{"compound": "RbAlHf2S5O", "space_group": "Amm2", "method": "PBE", "average distance between each S atom and its closest neighbour [Å]": 2.380}
{"compound": "Ge2S5Sn2Te", "space_group": "P21", "method": "rVV10", "average distance between each S atom and its closest neighbour [Å]": 2.266, "average distance between each Te atom and its closest neighbour [Å]": 2.588}